Calculated properties

compound; system; theory; remark; result
the reaction SiH2I2* → SiHI2* + H* on Ni/Si-terminated NiSi(111) precovered with 6.9 Cl per nm²; 1.16 nm² cell; harmonic transition-state theory on optB88-vdW//rev-vdW-DF2; "the same calculation in rev-vdW-DF2 missed its lab check on clean surfaces' barriers; the layer rearranges into a higher form than its reference, and a lower one may exist"; log10 of the backward rate constant in s⁻¹ (300 °C, per site at unit coverages) 8.9
reaction Ir(CH2CHCHCH2)(Cp)* → Ir(cyclo[CCHCHCHCH])(CH2CHCHCH2)* + H* on Ir(211); -; harmonic transition-state theory on rev-vdW-DF2; "this method missed its lab check on barriers; an adsorbate's ring lies on the surface, and has nearly left its metal"; log10 of the backward rate constant in s⁻¹ (300 °C, per site at unit coverages) -6.0
CH3CH2OH(ads) → CH2CH2OH(ads) + H(ads) on Mo(110) at an I precoverage of 5.3 nm⁻²; simulation cell of 1.12 nm² in the surface plane; harmonic transition-state theory on RPBE//rev-vdW-DF2; the barrier may be too high, as the path starts above the reactants' lowest state; "log10 of the backward rate constant in s⁻¹ (300 °C, per site at unit coverages) 3.7; log10 of the reaction probability per collision from the gas (300 °C, if the layer doesn't block it) -20.7"
the reaction SiH3CH3* → CH3* + SiH3* on Si-terminated tetragonal WSi2(112) precovered with 18.5 W per nm²; 1.24 nm² cell; harmonic transition-state theory on RPBE//rev-vdW-DF2; "an adsorbed state may be short-lived; the layer is metastable; only an estimate, as no saddle converged; further bonds break past the saddle"; log10 of the backward rate constant in s⁻¹ (300 °C, per site at unit coverages) 4.9
*Hf(NH3)I → *Hf(NH3) + *I on the Hf/N-terminated HfN(100) facet; -; harmonic transition-state theory on RPBE//rev-vdW-DF2; a lower minimum than the products' lies just after the saddle; log10 of the backward rate constant in s⁻¹ (300 °C, per site at unit coverages) 12.7
reaction CH4* → CH3* + H* on Si-terminated IrSi(011) (axes b < a < c) precovered with 8.9 CH3 per nm²; simulation cell of 1.57 nm² in the surface plane; harmonic transition-state theory on r2SCAN+rVV10//rev-vdW-DF2; "the same calculation in rev-vdW-DF2 missed its lab check on clean surfaces' barriers; the layer has a lower arrangement that the search missed; counts from the reactant's rearranged layer; the top may be too high, as its layer is in a higher form than the reactant's"; "log10 of the backward rate constant in s⁻¹ (300 °C, per site at unit coverages) -0.6; log10 of the reaction probability per collision from the gas (300 °C, if the layer doesn't block it) -18.0"
reaction Ni(tmeda)Cl2* + Al(C2H5)3* → Ni(tmeda)Cl* + Al(C2H5)3Cl* on Al-terminated Ni2Al3(10-11); tmeda: tetramethylethylenediamine; harmonic transition-state theory on RPBE//rev-vdW-DF2; "only an estimate, as no saddle converged; a reactant or product has no intact minimum"; log10 of the backward rate constant in s⁻¹ (300 °C, per site at unit coverages) -0.2
the reaction C2H6* → 2 CH3* on Al/Cu-terminated θ-CuAl2(101); -; harmonic transition-state theory on RPBE//rev-vdW-DF2; -; "log10 of the backward rate constant in s⁻¹ (300 °C, per site at unit coverages) -6.2; log10 of the reaction probability per collision from the gas (300 °C) -22.6"
the reaction cyclo[C(CH3)(SiI2)CHCHCHCH]* → cyclo[C(CH3)(SiI)CHCHCHCH]* + I* on Sc/Si-terminated ScSi(010) (axes c < a < b); -; harmonic transition-state theory on RPBE//rev-vdW-DF2; further bonds break past the saddle; log10 of the backward rate constant in s⁻¹ (300 °C, per site at unit coverages) 8.3
dissociation of Mo(NH2)(CO)3* into Mo(CO)3* and NH2* on Mo/N-terminated β-Mo2N(001); -; harmonic transition-state theory on r2SCAN+rVV10//rev-vdW-DF2; "the same calculation in rev-vdW-DF2 missed its lab check on barriers; a ligand is bound by another atom than usual"; log10 of the backward rate constant in s⁻¹ (300 °C, per site at unit coverages) 8.4
*CH3CH(CH3)C(CH3)CH3 → *CH3C(CH3)C(CH3)CH3 + *H on the Al/Ru-terminated RuAl(110) facet; -; harmonic transition-state theory on optB88-vdW//rev-vdW-DF2; the same calculation in rev-vdW-DF2 missed its lab check on barriers; log10 of the backward rate constant in s⁻¹ (300 °C, per site at unit coverages) 7.0
*AlClI2 → *AlI2 + *Cl on NiAl(100) (Al-terminated); -; harmonic transition-state theory on r2SCAN+rVV10//rev-vdW-DF2; "the same calculation in rev-vdW-DF2 missed its lab check on barriers; an adsorbate has partly split"; log10 of the backward rate constant in s⁻¹ (300 °C, per site at unit coverages) 7.9
the reaction CH3OH* → CH2OH* + H* on Rh(111) precovered with 11.9 F per nm²; 1.01 nm² cell; harmonic transition-state theory on rev-vdW-DF2; "this method missed its lab check on clean surfaces' barriers; includes a transfer of charge that depends on the cell, and is probably overstated; the barrier may be too high, as the path starts above the reactants' lowest state; only an estimate, as no saddle converged"; log10 of the backward rate constant in s⁻¹ (300 °C, per site at unit coverages) 2.6
the reaction Ru(cod)(CO)3* → Ru(cyclo[CCH2CH2CHCHCH2CH2CH])(CO)3* + H* on Ru(0001); cod: 1,5-cyclooctadiene; harmonic transition-state theory on RPBE//rev-vdW-DF2; "a ligand is bound by another atom than usual; an adsorbate's ring lies on the surface, and has nearly left its metal"; log10 of the backward rate constant in s⁻¹ (300 °C, per site at unit coverages) 6.0
the reaction Si2H6* → SiH3SiH2* + H* on Co/Si-terminated CoSi(100) precovered with 8.5 Cl per nm²; 1.17 nm² cell; harmonic transition-state theory on RPBE//rev-vdW-DF2; "the surface itself rearranges; the layer rearranges into a higher form than its reference, and a lower one may exist"; log10 of the backward rate constant in s⁻¹ (300 °C, per site at unit coverages) 13.1
reaction SiH4(a) + F(a) → SiH3(a) + HF(a) on Si-terminated (111) C54-TiSi2 precovered to 15.4 F per nm²; simulation cell of 1.36 nm² in the surface plane; harmonic transition-state theory on rev-vdW-DF2; "this method missed its lab check on clean surfaces' barriers; the surface itself rearranges; the layer rearranges into a lower form than its reference; the layer has a lower arrangement that the search missed; may include a further rebuilding of the surface; the products may have a lower form, or attract; a lower path may have been missed; may be too fast, as any rise to the separated fragments isn't counted"; log10 of the backward rate constant in s⁻¹ (300 °C, per site at unit coverages) 12.5